We ran hybrid DFT (HSE06) on the (10-10) surface plane of trigonal cesium tin(IV) chloride (P-3m1, No. 164) (18.7 Å film) and found that its ⟨dNN⟩ is 2.704 angstrom, its film thickness (nucleus to nucleus) is 16.72 angstrom and its minimum interatomic distance is 2.424 angstrom.